First-principles data

* hydroxylated α-cristobalite SiO₂(101) (single silanols, 4.9 OH/nm²), band of the umbrella of SiH3 bonded to O (one mode per cell) at the reacting site after the step O-H* + SiH3(NiPr2) → O-SiH3* + HNiPr2, lateral cell size 1.6 nm²: PBEsol (remark: not checked against measurements; another conformer than in r2SCAN+rVV10; the product may have lower forms) infrared band strength per cell for out-of-plane polarisation 130 km/mol